boron at a Σ3 (110) twist grain boundary in body-centered cubic molybdenum, solute coverage of 1.19 nm⁻² | r2SCAN (remark: this method missed its lab check) | most negative segregation energy among the sites, from the most stable site in bulk Mo (negative = attractive) -1.27 eV